{"compound": "InGa2P3", "space_group": "P63mc", "system": "neutral In vacancy, 36-atom cell, from the pure elements", "method": "PBEsol+D3(BJ)", "remark": "doubtful: it includes the strain energy of another functional's geometry", "ΔEf [eV]": 3.86}
{"compound": "Hf3Nb5N8", "space_group": "Pmm2", "system": "neutral N vacancy (site 1 of 4), 32-atom cell, from the pure elements", "method": "PBEsol", "remark": "doubtful", "ΔEf [eV]": 3.26}
{"compound": "Hf2ZrNbO8", "space_group": "Amm2", "system": "neutral Hf vacancy, 24-atom cell, from the pure elements", "method": "MACE-MPA-0 (machine-learned potential)", "ΔEf [eV]": 10.64}
{"compound": "Al4CuRu", "space_group": "P4/mmm", "system": "neutral aluminum vacancy defect (v_Al), 24-atom cell, from the pure elements", "method": "MACE-MPA-0 (machine-learned potential)", "ΔEf [eV]": 1.69}
{"compound": "InSc2N3", "space_group": "P-3m1", "system": "neutral lithium interstitial (Li_i), 48-atom cell, from the pure elements", "method": "r2SCAN", "ΔEf [eV]": 2.61}
{"compound": "antimony sulfide (Sb2S3)", "space_group": "R-3m", "system": "neutral sulfur vacancy defect (v_S) (6-fold site), 35-atom cell, S-rich", "method": "PBEsol+D3", "remark": "doubtful: it includes the strain energy of another functional's geometry", "ΔEf [eV]": 1.88}
{"compound": "Bi2Sb2SeTe5", "space_group": "Cm", "system": "neutral Bi vacancy (site 2 of 2), 30-atom cell, from the pure elements", "method": "PET-OMat-S+D3(BJ) (machine-learned potential)", "ΔEf [eV]": 2.13}
{"compound": "GaZr2", "space_group": "I4/mcm", "system": "neutral gallium on the zirconium site (Ga_Zr), 24-atom cell, Zr-rich", "method": "PW91", "remark": "doubtful: it includes the strain energy of another functional's geometry", "ΔEf [eV]": 1.97}
{"compound": "TiWTaN3", "space_group": "P3", "system": "neutral tungsten vacancy defect (v_W), 36-atom cell, from the pure elements", "method": "PBEsol", "ΔEf [eV]": 3.28}
{"compound": "ZrO2", "space_group": "P42/nmc", "system": "neutral Zr vacancy, 24-atom cell, O-rich", "method": "r2SCAN", "remark": "doubtful", "ΔEf [eV]": 5.51}
{"compound": "ordered LuAl0.5Ga0.5B4", "space_group": "Amm2", "system": "neutral gallium on the boron site (Ga_B) (site 2 of 5), 24-atom cell, from the pure elements", "method": "PBEsol", "ΔEf [eV]": 3.88}
{"compound": "sodium selenate (Na2SeO4)", "space_group": "Fddd", "system": "neutral sodium self-interstitial (Na_i), 28-atom cell, from the pure elements", "method": "PET-OMat-S+D3(BJ) (machine-learned potential)", "ΔEf [eV]": -0.20}
{"compound": "Zn4Mg3S6Se", "space_group": "P1", "system": "neutral magnesium vacancy defect (v_Mg) (site 1 of 3), 28-atom cell, from the pure elements", "method": "PBEsol", "ΔEf [eV]": 5.67}
{"compound": "ordered InTe0.25Se0.5S0.25", "space_group": "P3m1", "system": "neutral indium vacancy defect (v_In) (site 2 of 4), 32-atom cell, from the pure elements", "method": "MACE-MPA-0+D3(BJ) (machine-learned potential)", "ΔEf [eV]": 2.74}
{"compound": "B1 magnesium sulfide", "system": "neutral magnesium self-interstitial (Mg_i), 54-atom cell, Mg-rich", "method": "PET-OMat-S (machine-learned potential)", "ΔEf [eV]": 4.11}
{"compound": "ordered In0.75Ga0.25P0.75As0.25", "space_group": "R3m", "system": "neutral arsenic vacancy defect (v_As), 32-atom cell, from the pure elements", "method": "PBEsol", "ΔEf [eV]": 2.11}
{"compound": "Sn3SiC4", "space_group": "P-43m", "system": "neutral Si-on-Sn antisite, 32-atom cell, from the pure elements", "method": "MACE-MPA-0 (machine-learned potential)", "ΔEf [eV]": -1.38}
{"compound": "ordered Hf0.25Ti0.75O2", "space_group": "Cmmm", "system": "neutral titanium vacancy defect (v_Ti) (site 2 of 2), 24-atom cell, from the pure elements", "method": "MACE-MPA-0+D3(BJ) (machine-learned potential)", "ΔEf [eV]": 14.76}
{"compound": "La2NiZnO6", "space_group": "R-3", "system": "neutral Zn vacancy, 40-atom cell, from the pure elements", "method": "PBE", "remark": "doubtful: it includes the strain energy of another functional's geometry", "ΔEf [eV]": 4.16}
{"compound": "P2-type sodium cobalt oxide", "system": "neutral sodium vacancy defect (v_Na), 32-atom cell, from the pure elements", "method": "TPSS", "remark": "doubtful: it includes the strain energy of another functional's geometry", "ΔEf [eV]": 1.84}
{"compound": "W3MoSe8", "space_group": "P-6m2", "system": "neutral Se-on-W antisite (site 2 of 2), 36-atom cell, from the pure elements", "method": "PBE", "remark": "doubtful: it includes the strain energy of another functional's geometry", "ΔEf [eV]": 4.73}
{"compound": "ordered Ge0.75Si0.25", "space_group": "P-4m2", "system": "neutral germanium vacancy defect (v_Ge) (next to 2 Ge and 2 Si), 32-atom cell, Ge-rich", "method": "PBE", "ΔEf [eV]": 3.06}
{"compound": "ordered KTa0.5Nb0.5O3", "space_group": "Amm2", "system": "neutral oxygen self-interstitial (O_i), 30-atom cell, from the pure elements", "method": "MACE-MPA-0+D3(BJ) (machine-learned potential)", "ΔEf [eV]": 1.52}
{"compound": "ordered SnS1.25Se0.75", "space_group": "Cm", "system": "neutral selenium vacancy defect (v_Se) (site 2 of 3), 24-atom cell, from the pure elements", "method": "LDA", "remark": "doubtful: it includes the strain energy of another functional's geometry", "ΔEf [eV]": 1.38}
{"compound": "Mo2SeTe3", "space_group": "P-3m1", "system": "neutral O interstitial, 36-atom cell, from the pure elements", "method": "rev-vdW-DF2", "ΔEf [eV]": -1.06}
{"compound": "L12 Au3Pt", "space_group": "Pm-3m", "system": "neutral gold vacancy defect (v_Au), 32-atom cell, Pt-rich", "method": "PBEsol", "remark": "doubtful", "ΔEf [eV]": 1.09}
{"compound": "InRbS2", "space_group": "I4/mcm", "system": "neutral sulfur vacancy defect (v_S), 32-atom cell, from the pure elements", "method": "PET-OMat-S (machine-learned potential)", "ΔEf [eV]": 2.37}
{"compound": "In4GaAlP6", "space_group": "P1", "system": "neutral H interstitial, 36-atom cell, from the pure elements", "method": "revPBE+D3(BJ)", "remark": "doubtful: it includes the strain energy of another functional's geometry", "ΔEf [eV]": 1.63}
{"compound": "ordered Cd0.5Hg0.5S0.5Te0.5", "space_group": "P3m1", "system": "neutral tellurium on the sulfur site (Te_S), 36-atom cell, from the pure elements", "method": "PET-OMat-S+D3(BJ) (machine-learned potential)", "ΔEf [eV]": 0.20}
{"compound": "LiPd2Sn", "space_group": "Fm-3m", "system": "neutral Sn-on-Li antisite, 32-atom cell, from the pure elements", "method": "r2SCAN", "ΔEf [eV]": 1.50}
{"compound": "ordered Cd0.5Zn0.5Te", "space_group": "P3m1", "system": "neutral copper interstitial (Cu_i), 36-atom cell, from the pure elements", "method": "PBEsol", "remark": "doubtful", "ΔEf [eV]": 1.73}
{"compound": "ordered Cd0.5Hg0.5Se0.5Te0.5", "space_group": "P3m1", "system": "neutral fluorine interstitial (F_i), 36-atom cell, from the pure elements", "method": "PBE", "ΔEf [eV]": -1.68}